Pb₄Zr₃TiO₁₂ (PZT 75/25) (space group Cm) was studied in r²SCAN, where its 3d-projected electron count per Ti site in the occupied bands equals 2.0, its normalized first moment of the occupied Ti 3d projected density of states about the VBM equals -3.05 eV, its 2p-projected electron count per O site in the occupied bands equals 4.9 and its normalized first moment of the occupied O 2p projected density of states about the VBM equals -2.18 eV.
Within r²SCAN, Ca₂NiPtP₂ (space group Pmc2₁) is found to have a 3d-projected electron count per Ni site in the occupied bands of 8.9, a band center ε_3d − EF of occupied Ni states of -2.21 eV, a 5d-projected electron count per Pt site in the occupied bands of 9.1, a band center ε_5d − EF of occupied Pt states of -3.93 eV, a 3p-projected electron count per P site in the occupied bands of 4.3 and a band center ε_3p − EF of occupied P states of -3.70 eV.
Rh₃Zn₂Ga (space group P4/mmm) was studied in r²SCAN, where its 4p-projected electron count per Ga site in the occupied bands equals 2.2 and its band center ε_4p − EF of occupied Ga states equals -4.13 eV.
TlSn₂Br₅ (space group I4/mcm) was studied in r2SCAN+rVV10, where its 4p-projected electron count per Br site in the occupied bands equals 5.3 and its normalized first moment of the occupied Br 4p projected density of states about the VBM equals -1.97 eV.
Within r2SCAN+rVV10, C₁₀H₈CdCl₂N₂ (space group Pban) is found to have a 2p-projected electron count per N site in the occupied bands of 3.6, a normalized first moment of the occupied N 2p projected density of states about the VBM of -3.92 eV, a 1s-projected electron count per H site in the occupied bands of 0.7, a normalized first moment of the occupied H 1s projected density of states about the VBM of -5.50 eV, a 4d-projected electron count per Cd site in the occupied bands of 10 and a normalized first moment of the occupied Cd 4d projected density of states about the VBM of -6.15 eV.
Co₂PtTe₄ (space group Fd-3m) was studied in r²SCAN, where its 5p-projected electron count per Te site in the occupied bands equals 4.1 and its band center ε_5p − EF of occupied Te states equals -3.79 eV.
Rb₂RhBr₂Cl₄ (space group I4/mmm) was studied in r2SCAN+rVV10, where its 3p-projected electron count per Cl site in the occupied bands equals 5.5 and its band center ε_3p − EF of occupied Cl states equals -2.03 eV.
C26H32N8O6S2 (space group P-1) was studied in r2SCAN+rVV10, where its 2p-projected electron count per C site in the occupied bands equals 2.7, its normalized first moment of the occupied C 2p projected density of states about the VBM equals -5.47 eV, its 1s-projected electron count per H site in the occupied bands equals 0.6, its normalized first moment of the occupied H 1s projected density of states about the VBM equals -6.24 eV, its 2p-projected electron count per O site in the occupied bands equals 4.7 and its normalized first moment of the occupied O 2p projected density of states about the VBM equals -4.22 eV.
Mg₂SnSe₄ (space group Pnma) was studied in r2SCAN+rVV10, where its 5s-projected electron count per Sn site in the occupied bands equals 1.2, its normalized first moment of the occupied Sn 5s projected density of states about the VBM equals -7.87 eV, its 5p-projected electron count per Sn site in the occupied bands equals 2.1, its 4p-projected electron count per Se site in the occupied bands equals 4.9 and its normalized first moment of the occupied Se 4p projected density of states about the VBM equals -1.91 eV.
AgMo6Se4S4 (space group P1) was studied in r²SCAN, where its 3p-projected electron count per S site in the occupied bands equals 4.5 and its band center ε_3p − EF of occupied S states equals -4.00 eV.
Within r²SCAN, Mg₃Rh₃Zn (space group Cmmm) is found to have a 4d-projected electron count per Rh site in the occupied bands of 8.9, a band center ε_4d − EF of occupied Rh states of -1.86 eV, a 3d-projected electron count per Zn site in the occupied bands of 10 and a band center ε_3d − EF of occupied Zn states of -6.73 eV.
La₂Ni₃PdSi₄ (space group P-4m2) was studied in r²SCAN, where its 5d-projected electron count per La site in the occupied bands equals 2.4, its band center ε_5d − EF of occupied La states equals -2.84 eV, its 4f-projected electron count per La site in the occupied bands equals 0.2, its band center ε_4f − EF of occupied La states equals -2.05 eV, its 3d-projected electron count per Ni site in the occupied bands equals 8.8 and its band center ε_3d − EF of occupied Ni states equals -2.15 eV.